## Pt3K2Sb3 (space group #193)
r2SCAN+rVV10 results
volume: 31.9 Å³/atom

## Ru2MnTe (space group #225)
r²SCAN results
volume: 15.2 Å³/atom

## Y4GeTe3 (space group #65)
r²SCAN results
volume: 28.6 Å³/atom

## Na5SrGeSb5(PO4)12 (space group P2/m)
r²SCAN results
volume: 12.7 Å³/atom